DFT results

Q: What does harmonic transition-state theory on rev-vdW-DF2 give for the reaction TiCpCl3* → TiCl3* + (Cp)* on Al-terminated γ-TiAl(110) precovered with 7.3 Cl per nm² (1.37 nm² cell) (remark: this method missed its lab check on clean surfaces' barriers; the surface itself rearranges; the layer rearranges into a lower form than its reference; the program warned about an electronic state; counts from the reactant's rearranged layer; the search may have missed a lower arrangement of the layer; may include a further rebuilding of the surface; the layer is metastable; a lower path may have been missed; only an estimate, as no saddle converged; may be too fast, as any rise to the separated fragments isn't counted)?
A: The 200 °C forward rate constant, log10(k/s⁻¹) is -13.1, the 300 °C forward rate constant, log10(k/s⁻¹) is -8.6 and the 400 °C forward rate constant, log10(k/s⁻¹) is -5.4.

Task: estimate the harmonic transition-state theory on optB88-vdW//rev-vdW-DF2 result for the reaction AlH(Cp)* → Al(Cp)* + H* on Al/Co-terminated CoAl(110) (remark: the same calculation in rev-vdW-DF2 missed its lab check on barriers; an adsorbate's ring lies on the surface, and has nearly left its metal).
Answer: 200 °C forward rate constant, log10(k/s⁻¹) 12.8, 300 °C forward rate constant, log10(k/s⁻¹) 12.8 and 400 °C forward rate constant, log10(k/s⁻¹) 12.9

Task: estimate the harmonic transition-state theory on r2SCAN+rVV10//rev-vdW-DF2 result for SiHSi(a) → SiH(a) + Si(a) on the Rh(100) facet (remark: the same calculation in rev-vdW-DF2 missed its lab check on barriers; an adsorbate has partly split).
Answer: 200 °C forward rate constant, log10(k/s⁻¹) 0.7, 300 °C forward rate constant, log10(k/s⁻¹) 2.9 and 400 °C forward rate constant, log10(k/s⁻¹) 4.4

Q: What does harmonic transition-state theory on r2SCAN+rVV10//rev-vdW-DF2 give for Ir(CH₂CHCH₂)(CO)₃* → Ir(CH₂CHCH₂)(CO)₂* + CO* on Ir(100) (remark: the same calculation in rev-vdW-DF2 missed its lab check on barriers; it probably has a faster way to split)?
A: The 200 °C forward rate constant, log10(k/s⁻¹) is 12.5, the 300 °C forward rate constant, log10(k/s⁻¹) is 12.6, the 400 °C forward rate constant, log10(k/s⁻¹) is 12.7, the 300 °C reverse rate constant per site at unit coverages, log10(k/s⁻¹) is 7.3 and the log10 γ at 300 °C, γ = reaction probability per gas-surface collision is 0.0.

Q: What does harmonic transition-state theory on r2SCAN+rVV10//rev-vdW-DF2 give for the reaction CH3CH2I* → CH2CH2I* + H* on Mo(110) precovered with 10.7 F per nm² (1.12 nm² cell) (remark: the same calculation in rev-vdW-DF2 missed its lab check on clean surfaces' barriers; the layer has a lower arrangement that the search missed; the barrier may be too high, as the path starts above the reactants' lowest state; the layer rearranges into a higher form than its reference, and a lower one may exist)?
A: The 200 °C forward rate constant, log10(k/s⁻¹) is 3.3, the 300 °C forward rate constant, log10(k/s⁻¹) is 4.8 and the 400 °C forward rate constant, log10(k/s⁻¹) is 5.8.

Task: estimate the harmonic transition-state theory on optB88-vdW//rev-vdW-DF2 result for the reaction Si2Cl6* → 2 SiCl3* on Si-terminated NiSi2(111) precovered with 7.8 Cl per nm² (1.15 nm² cell) (remark: the same calculation in rev-vdW-DF2 missed its lab check on clean surfaces' barriers; only an estimate, as no saddle converged; may be too fast, as any rise to the separated fragments isn't counted).
Answer: 200 °C forward rate constant, log10(k/s⁻¹) -17.4, 300 °C forward rate constant, log10(k/s⁻¹) -11.8, 400 °C forward rate constant, log10(k/s⁻¹) -7.9 and log10(sr) at 300 °C, with sr the reactive sticking coefficient without blocking by the layer -24.7

Q: What does harmonic transition-state theory on RPBE//rev-vdW-DF2 give for the reaction Al(N(CH3)2)2(Me-amd)* → Al(N(CH3)2)(Me-amd)* + N(CH3)2* on Al-terminated NiAl(100) (Me-amd: N,N'-dimethylacetamidinate) (remark: the barrier may be far too high, as the path may not begin at the reactant's lowest pose; no saddle, as the path falls straight to the products)?
A: The 200 °C forward rate constant, log10(k/s⁻¹) is 5.5, the 300 °C forward rate constant, log10(k/s⁻¹) is 6.8, the 400 °C forward rate constant, log10(k/s⁻¹) is 7.7, the 300 °C reverse rate constant per site at unit coverages, log10(k/s⁻¹) is 6.4 and the log10 γ at 300 °C, γ = reaction probability per gas-surface collision is -3.2.

Q: What does harmonic transition-state theory on rev-vdW-DF2 give for the reaction SiHCH3* → CH3* + SiH* on Sc/Si-terminated ScSi(010) (axes c < a < b) (remark: this method missed its lab check on barriers)?
A: The 200 °C forward rate constant, log10(k/s⁻¹) is 8.1, the 300 °C forward rate constant, log10(k/s⁻¹) is 9.0, the 400 °C forward rate constant, log10(k/s⁻¹) is 9.7 and the 300 °C reverse rate constant per site at unit coverages, log10(k/s⁻¹) is 5.3.

Task: estimate the harmonic transition-state theory on RPBE//rev-vdW-DF2 result for the reaction CH4* → CH3* + H* on Al/Cu-terminated η2-CuAl(001) (axes b < c < a).
Answer: 200 °C forward rate constant, log10(k/s⁻¹) -5.4, 300 °C forward rate constant, log10(k/s⁻¹) -2.7, 400 °C forward rate constant, log10(k/s⁻¹) -0.8, 300 °C reverse rate constant per site at unit coverages, log10(k/s⁻¹) -0.3 and log10 γ at 300 °C, γ = reaction probability per gas-surface collision -15.5

Q: What does harmonic transition-state theory on optB88-vdW//rev-vdW-DF2 give for the reaction MoH2Cp2* → MoH2(cyclo[CCHCHCHCH])(Cp)* + H* on Si-terminated tetragonal MoSi2(112) precovered with 3.0 (Cp) per nm² (A = 1.65 nm²) (remark: the same calculation in rev-vdW-DF2 missed its lab check on clean surfaces' barriers; the search may have missed a lower arrangement of the layer; may be too fast, as any rise to the separated fragments isn't counted)?
A: The 200 °C forward rate constant, log10(k/s⁻¹) is -1.8, the 300 °C forward rate constant, log10(k/s⁻¹) is 0.7, the 400 °C forward rate constant, log10(k/s⁻¹) is 2.4 and the log10(sr) at 300 °C, with sr the reactive sticking coefficient without blocking by the layer is -7.7.

Q: What does harmonic transition-state theory on rev-vdW-DF2 give for the elementary step Ti(CH₃CH(CH₃)O)3(ads) → Ti(CH₃CH(CH₃)O)2(ads) + CH₃CH(CH₃)O(ads) on the Si/Ti termination of Ti₅Si₃(0001) (remark: this method missed its lab check on barriers; the program warned about an electronic state)?
A: The 200 °C forward rate constant, log10(k/s⁻¹) is 7.4, the 300 °C forward rate constant, log10(k/s⁻¹) is 8.4, the 400 °C forward rate constant, log10(k/s⁻¹) is 9.1 and the 300 °C reverse rate constant per site at unit coverages, log10(k/s⁻¹) is 1.6.

Q: What does harmonic transition-state theory on rev-vdW-DF2 give for the dissociation of adsorbed Ta(NH₂)Br₅ to adsorbed TaBr₅ and NH₂ on N-terminated ε-TaN(101̄1) (remark: this method missed its lab check on barriers; the path may rise further; only an estimate, as no saddle converged; a reactant or product has no intact minimum; further bonds break past the saddle)?
A: The 200 °C forward rate constant, log10(k/s⁻¹) is 7.6, the 300 °C forward rate constant, log10(k/s⁻¹) is 8.4 and the 400 °C forward rate constant, log10(k/s⁻¹) is 9.0.

Q: What does harmonic transition-state theory on r2SCAN+rVV10//rev-vdW-DF2 give for SiCl₃F(ads) → SiCl₂F(ads) + Cl(ads) on HfSi(210) (Si termination, b < c < a setting) (remark: the same calculation in rev-vdW-DF2 missed its lab check on barriers; the saddle is mainly another motion than the bond's breaking)?
A: The 200 °C forward rate constant, log10(k/s⁻¹) is 9.8, the 300 °C forward rate constant, log10(k/s⁻¹) is 10.3, the 400 °C forward rate constant, log10(k/s⁻¹) is 10.6, the 300 °C reverse rate constant per site at unit coverages, log10(k/s⁻¹) is -7.7 and the log10 γ at 300 °C, γ = reaction probability per gas-surface collision is -0.8.

Task: estimate the harmonic transition-state theory on rev-vdW-DF2 result for the reaction TaI5* → TaI4* + I* on Al-terminated Al3Ta(110) precovered with 17.2 Al per nm² (1.4 nm² cell) (remark: this method missed its lab check on clean surfaces' barriers; the surface itself rearranges; may be too fast, as any rise to the separated fragments isn't counted).
Answer: 200 °C forward rate constant, log10(k/s⁻¹) 10.4, 300 °C forward rate constant, log10(k/s⁻¹) 10.8 and 400 °C forward rate constant, log10(k/s⁻¹) 11.0

Q: What does harmonic transition-state theory on optB88-vdW//rev-vdW-DF2 give for SiHCl₃* → SiHCl₂* + Cl* on a NiSi(111) slab (Ni/Si-terminated) with a preadsorbed EtCp coverage of 1.9 nm⁻² (A = 1.54 nm²) (remark: the same calculation in rev-vdW-DF2 missed its lab check on clean surfaces' barriers; the layer rearranges into a higher form than its reference, and a lower one may exist)?
A: The 200 °C forward rate constant, log10(k/s⁻¹) is 0.9, the 300 °C forward rate constant, log10(k/s⁻¹) is 2.9, the 400 °C forward rate constant, log10(k/s⁻¹) is 4.3, the 300 °C reverse rate constant per site at unit coverages, log10(k/s⁻¹) is -9.9 and the log10(sr) at 300 °C, with sr the reactive sticking coefficient without blocking by the layer is -7.3.

Q: What does harmonic transition-state theory on optB88-vdW//rev-vdW-DF2 give for the reaction H2* → 2 H* on Si-terminated PtSi(011) (axes b < a < c) precovered with 5.1 CH3 per nm² (A = 1.58 nm²) (remark: the same calculation in rev-vdW-DF2 missed its lab check on clean surfaces' barriers)?
A: The 200 °C forward rate constant, log10(k/s⁻¹) is 1.1, the 300 °C forward rate constant, log10(k/s⁻¹) is 2.6, the 400 °C forward rate constant, log10(k/s⁻¹) is 3.6, the 300 °C reverse rate constant per site at unit coverages, log10(k/s⁻¹) is 7.8 and the log10(sr) at 300 °C, with sr the reactive sticking coefficient without blocking by the layer is -9.0.

Q: What does harmonic transition-state theory on rev-vdW-DF2 give for SiI₂CH₃* scission to SiICH₃* + I* on Si-terminated ZrSi₂ (021) (axis convention c < a < b) (remark: this method missed its lab check on barriers)?
A: The 200 °C forward rate constant, log10(k/s⁻¹) is 10.1, the 300 °C forward rate constant, log10(k/s⁻¹) is 10.6, the 400 °C forward rate constant, log10(k/s⁻¹) is 11.0 and the 300 °C reverse rate constant per site at unit coverages, log10(k/s⁻¹) is 3.4.

Q: What does harmonic transition-state theory on rev-vdW-DF2 give for the reaction Al(iPr-amd)(CH3)2* → Al(iPr-amd)(CH3)* + CH3* on Al-terminated Ni2Al3(10-11) (iPr-amd: N,N'-diisopropylacetamidinate) (remark: this method missed its lab check on barriers; the barrier may be too low, as DFT didn't follow the whole path; the barrier may be far too high, as the path may not begin at the reactant's lowest pose)?
A: The 200 °C forward rate constant, log10(k/s⁻¹) is 6.5, the 300 °C forward rate constant, log10(k/s⁻¹) is 7.9, the 400 °C forward rate constant, log10(k/s⁻¹) is 8.8, the 300 °C reverse rate constant per site at unit coverages, log10(k/s⁻¹) is -0.7 and the log10 γ at 300 °C, γ = reaction probability per gas-surface collision is 0.0.

Task: estimate the harmonic transition-state theory on rev-vdW-DF2 result for the reaction Hf(NH2)F3* → Hf(NH2)F2* + F* on Hf/N-terminated HfN(100) (remark: this method missed its lab check on barriers).
Answer: 200 °C forward rate constant, log10(k/s⁻¹) -0.5, 300 °C forward rate constant, log10(k/s⁻¹) 1.9, 400 °C forward rate constant, log10(k/s⁻¹) 3.6 and 300 °C reverse rate constant per site at unit coverages, log10(k/s⁻¹) 5.9

Q: What does harmonic transition-state theory on r2SCAN+rVV10//rev-vdW-DF2 give for the surface reaction CCHCHCHO(ads) + O(ads) → CCHCHCO(ads) + OH(ads) on Pt(111) (remark: the same calculation in rev-vdW-DF2 missed its lab check on barriers)?
A: The log10 of the forward rate constant in s⁻¹ at 200 °C, per site at unit coverages is -1.2, the log10 of the forward rate constant in s⁻¹ at 300 °C, per site at unit coverages is 1.3, the log10 of the forward rate constant in s⁻¹ at 400 °C, per site at unit coverages is 3.0 and the 300 °C reverse rate constant per site at unit coverages, log10(k/s⁻¹) is -1.8.

Q: What does harmonic transition-state theory on optB88-vdW//rev-vdW-DF2 give for the reaction CuI* → Cu* + I* on Al-terminated θ-CuAl2(001) precovered with 19.2 H per nm² (A = 1.46 nm²) (remark: the same calculation in rev-vdW-DF2 missed its lab check on clean surfaces' barriers; the layer rearranges into a higher form than its reference, and a lower one may exist; no saddle was found on the path)?
A: The 200 °C forward rate constant, log10(k/s⁻¹) is 5.5, the 300 °C forward rate constant, log10(k/s⁻¹) is 6.9, the 400 °C forward rate constant, log10(k/s⁻¹) is 7.8, the 300 °C reverse rate constant per site at unit coverages, log10(k/s⁻¹) is 7.4 and the log10(sr) at 300 °C, with sr the reactive sticking coefficient without blocking by the layer is 0.0.

Q: What does harmonic transition-state theory on optB88-vdW//rev-vdW-DF2 give for the reaction (Cp)* → CHCHCHCHCH* on Co/Si-terminated CoSi2(110) (remark: the same calculation in rev-vdW-DF2 missed its lab check on barriers)?
A: The 200 °C forward rate constant, log10(k/s⁻¹) is 4.3, the 300 °C forward rate constant, log10(k/s⁻¹) is 5.9, the 400 °C forward rate constant, log10(k/s⁻¹) is 7.1 and the common logarithm of the rate constant of the back reaction in s⁻¹ at 300 °C is 4.7.

Task: estimate the harmonic transition-state theory on r2SCAN+rVV10//rev-vdW-DF2 result for the reaction Ni(cyclo[CCHCHCHCH])(NO)* → Ni(NO)* + cyclo[CCHCHCHCH]* on Ni(111) (remark: the same calculation in rev-vdW-DF2 missed its lab check on barriers; a ligand is bound by another atom than usual; an adsorbate's ring lies on the surface, and has nearly left its metal; close to its periodic image, so may depend on the cell's size).
Answer: 200 °C forward rate constant, log10(k/s⁻¹) 0.6, 300 °C forward rate constant, log10(k/s⁻¹) 2.7 and 400 °C forward rate constant, log10(k/s⁻¹) 4.2

Q: What does harmonic transition-state theory on RPBE//rev-vdW-DF2 give for the transfer of one bromine atom from adsorbed MoNBr₃ to the Mo/N-terminated β-Mo₂N(001) surface to leave adsorbed MoNBr₂?
A: The 200 °C forward rate constant, log10(k/s⁻¹) is 12.0, the 300 °C forward rate constant, log10(k/s⁻¹) is 12.1, the 400 °C forward rate constant, log10(k/s⁻¹) is 12.2 and the 300 °C reverse rate constant per site at unit coverages, log10(k/s⁻¹) is 11.1.

Q: What does harmonic transition-state theory on rev-vdW-DF2 give for the reaction SiH₂Cl₂* → SiH₂Cl* + Cl* on Ni-terminated δ-Ni₂Si(100) (axes b < a < c) precovered with 5.7 CO per nm² (A = 1.05 nm²) (remark: this method missed its lab check on clean surfaces' barriers; the layer rearranges into a higher form than its reference, and a lower one may exist; an adsorbed state may be short-lived; the barrier may be too high, as the path starts above the reactants' lowest state; the saddle has no imaginary mode on a rigid slab; the barrier may be too low, as DFT didn't follow the whole path)?
A: The 200 °C forward rate constant, log10(k/s⁻¹) is 2.0, the 300 °C forward rate constant, log10(k/s⁻¹) is 3.9 and the 400 °C forward rate constant, log10(k/s⁻¹) is 5.2.

Task: estimate the harmonic transition-state theory on optB88-vdW//rev-vdW-DF2 result for the dissociation of adsorbed Al(CH₃)₃ into adsorbed Al(CH₃)₂ and CH₃ on Al-terminated RuAl(100) with 5.6 preadsorbed Cl atoms per nm² (A = 1.07 nm²) (remark: the same calculation in rev-vdW-DF2 missed its lab check on clean surfaces' barriers; the search may have missed a lower arrangement of the layer).
Answer: 200 °C forward rate constant, log10(k/s⁻¹) 9.1, 300 °C forward rate constant, log10(k/s⁻¹) 10.0, 400 °C forward rate constant, log10(k/s⁻¹) 10.6, 300 °C reverse rate constant per site at unit coverages, log10(k/s⁻¹) 6.6 and log10(sr) at 300 °C, with sr the reactive sticking coefficient without blocking by the layer 0.0

Q: What does harmonic transition-state theory on RPBE//rev-vdW-DF2 give for the H₂O* → OH* + H* elementary reaction on Si-terminated IrSi ((011) facet, axes b < a < c) with an Si precoverage of 15.3 per nm² (A = 1.57 nm²) (remark: the surface itself rearranges; the layer is metastable)?
A: The 200 °C forward rate constant, log10(k/s⁻¹) is 11.6, the 300 °C forward rate constant, log10(k/s⁻¹) is 11.7, the 400 °C forward rate constant, log10(k/s⁻¹) is 11.8 and the 300 °C reverse rate constant per site at unit coverages, log10(k/s⁻¹) is -4.0.

Task: estimate the harmonic transition-state theory on RPBE//rev-vdW-DF2 result for the reaction Ti(CH3)2Cp2* + H* → Ti(CH3)2(Cp)* + CpH* on Si-terminated C54-TiSi2(111) precovered with 13.2 H per nm² (1.82 nm² cell) (remark: the surface itself rearranges; the layer rearranges into a lower form than its reference; the layer has a lower arrangement that the search missed; the search may have missed a lower arrangement of the layer; may include a further rebuilding of the surface; only an estimate, as no saddle converged; may be too fast, as any rise to the separated fragments isn't counted).
Answer: log10 of the forward rate constant in s⁻¹ at 200 °C, per site at unit coverages -3.5, log10 of the forward rate constant in s⁻¹ at 300 °C, per site at unit coverages -0.5 and log10 of the forward rate constant in s⁻¹ at 400 °C, per site at unit coverages 1.6

Task: estimate the harmonic transition-state theory on rev-vdW-DF2 result for the reaction SiH3N(CH3)2* → N(CH3)2* + SiH3* on Si-terminated Mo3Si(110) precovered with 8.9 Si per nm² (1.35 nm² cell) (remark: this method missed its lab check on clean surfaces' barriers; may be too fast, as any rise to the separated fragments isn't counted).
Answer: 200 °C forward rate constant, log10(k/s⁻¹) 11.1, 300 °C forward rate constant, log10(k/s⁻¹) 11.4, 400 °C forward rate constant, log10(k/s⁻¹) 11.6 and log10 γ at 300 °C, γ = reaction probability per gas-surface collision -0.1

Task: estimate the harmonic transition-state theory on RPBE//rev-vdW-DF2 result for the reaction MoBr4* + H* → MoBr3* + HBr* on Si-terminated Mo5Si3(110) (remark: the path's real top is probably higher; only an estimate, as no saddle converged).
Answer: log10 of the forward rate constant in s⁻¹ at 200 °C, per site at unit coverages -9.4, log10 of the forward rate constant in s⁻¹ at 300 °C, per site at unit coverages -5.1, log10 of the forward rate constant in s⁻¹ at 400 °C, per site at unit coverages -2.0 and 300 °C reverse rate constant per site at unit coverages, log10(k/s⁻¹) -7.4

Task: estimate the harmonic transition-state theory on RPBE//rev-vdW-DF2 result for TiCl₄* dissociation into TiCl₃* and Cl* on Al-terminated Al₃Ti(110) with 17.9 preadsorbed Ti atoms per nm² (A = 1.4 nm²) (remark: the surface itself rearranges; the program warned about an electronic state; it may split as it lands; may be too fast, as any rise to the separated fragments isn't counted).
Answer: 200 °C forward rate constant, log10(k/s⁻¹) 12.4, 300 °C forward rate constant, log10(k/s⁻¹) 12.5 and 400 °C forward rate constant, log10(k/s⁻¹) 12.5

Q: What does harmonic transition-state theory on rev-vdW-DF2 give for the reaction Ru(cymene)(chd)* → Ru(chd)* + cymene* on Ru(10-15) (chd: 1,3-cyclohexadiene, cymene: p-cymene) (remark: this method missed its lab check on barriers; an adsorbate's ring lies on the surface, and has nearly left its metal; the barrier may be too low, as DFT didn't follow the whole path)?
A: The 200 °C forward rate constant, log10(k/s⁻¹) is 6.1, the 300 °C forward rate constant, log10(k/s⁻¹) is 7.2 and the 400 °C forward rate constant, log10(k/s⁻¹) is 8.1.